Calculated properties

| compound | space group | functional | result |
|---|---|---|---|
| MnVC | P4/nmm, #129 | r2SCAN meta-GGA | maximum local magnetic moment 3.09 μ_B; saturation magnetic polarisation Js 0.00 T; magnitude of the spin polarisation of the Fermi-level density of states 0.00 %; ferromagnetic stabilization energy relative to the lowest competing magnetic order -210 meV per magnetic atom |
| FeY₄As₄O | Pmmn, #59 | r²SCAN+rVV10 | maximum local magnetic moment 2.75 μ_B; saturation magnetic polarisation Js 0.00 T; magnitude of the spin polarisation of the Fermi-level density of states 0.00 % |